{"formula": "Ga2O3", "sg": "C2/m", "case": "monoclinic β-Ga₂O₃ type, a > c > b, β = 104°, under uniaxial compressive stress along [001]", "xc": "r2SCAN", "remark": "past the first instability in r2SCAN", "shortest interatomic distance d(Ga–O) at the highest stress for pairs that were neighbours before straining [Å]": 1.8, "longest Ga-O distance at maximum stress among pairs that are neighbours in the undeformed lattice [Å]": 2.21}